First-principles data

When Zn3MgO4 in Cc, no. 9 is calculated with rigid-ion Morse (force field), the energy relative to the Cm order with 42% unlike pairs is -0.258 meV/atom.

We ran SevenNet-0 (machine-learned potential) on Nb3AsP2 in Cm, no. 8 (Cm ordering, 25% unlike pairs) and found that its energy relative to the Cm order with 42% unlike pairs is -7.369 meV/atom.